Cs4IrO4 [C2/m], (010) surface, 6.7 Å film | r2SCAN meta-GGA | net moment 0.33 μB/atom
Cu2InFeSe4 [I-42m], (100) surface, 8.5 Å film | HSE06 hybrid DFT | net moment 0.46 μB/atom
Ag$_{2}$Cr$_{2}$TiSe$_{6}$(10$\bar{1}$0) surface [P$\bar{3}$1m], film 16.3 angstroms in thickness | HSE06 hybrid DFT | net moment 0.55 μB/atom
plutonium oxychloride (PuOCl) [P4/nmm] | HSE06 hybrid DFT | net moment 1.67 μB/atom
PtCoGa [P-1] | r2SCAN meta-GGA | net moment 0.56 μB/atom
VS2 [Cmce], sheet, 4 layers | mBEEF | net moment 0.33 μB/atom
intermetallic CeAu4Zn2 [No. 139] | mBEEF | net moment 0.16 μB/atom
PtCo$_{2}$Ni$_{2}$Al$_{5}$ [Cm] | DFT (PBEsol) | net moment 0.05 μB/atom
BaCuCrTe$_{3}$(010) surface [P2$_{1}$/m], film 10.5 angstroms in thickness | r²SCAN+rVV10 | net moment 0.50 μB/atom
MnGe4Se5, (100) film, about 9 Å thick, with Sn for the outermost Ge | DFT (PBEsol) | net moment 0.50 μB/atom
Mg$_{3}$Gd(110) surface [Fm$\bar{3}$m], film 5.1 angstroms in thickness | DFT (PBEsol) (remark: not the ground state) | net moment 1.83 μB/atom
lanthanum cobalt oxyphosphide (LaCoPO) [P4/nmm], (100)-oriented surface, film 9.7 angstroms in thickness | DFT (PBEsol) | net moment 0.00 μB/atom
Fe$_{2}$Pt$_{4}$Ni$_{3}$ [C2/m] | r2SCAN meta-GGA | net moment 1.12 μB/atom
Ti$_{2}$Cu$_{3}$Si(10$\bar{1}$0) surface [P6$_{3}$/mmc], film 12.6 angstroms in thickness | r2SCAN meta-GGA | net moment 0.46 μB/atom
ScCoH$_{3}$(100) surface [Cmcm], film 5.2 angstroms in thickness | DFT-LDA | net moment 0.07 μB/atom
NaMn3O6 [C2/m] | HISS | net moment 0.80 μB/atom
SrPdMnGe$_{2}$(100) surface [I$\bar{4}$m2], film 6.4 angstroms in thickness | DFT (PBEsol) | net moment 0.64 μB/atom
Fe3Pt2Ni [C2/m], (100) surface, 12.8 Å film | HSE06 hybrid DFT | net moment 1.88 μB/atom
Fe$_{2}$CoNi$_{3}$ [Cmmm] | DFT-LDA | net moment 1.46 μB/atom
uranium arsenide (UAs) [Fm$\bar{3}$m], (001)-oriented surface, film 8.5 angstroms in thickness | DFT (PBEsol) | net moment 1.18 μB/atom
KV$_{2}$Br$_{3}$Cl$_{3}$ [Cm] | r2SCAN meta-GGA | net moment 0.56 μB/atom
perovskite YRuO$_{3}$(001) surface, film 5.1 angstroms in thickness | DFT (PBEsol) | net moment 0.55 μB/atom
EuCrO$_{4}$ [I4$_{1}$/amd] | DFT (PBEsol) | net moment 1.17 μB/atom
PtNi$_{2}$Cu$_{3}$ [P3m1] | DFT (PBEsol) | net moment 0.09 μB/atom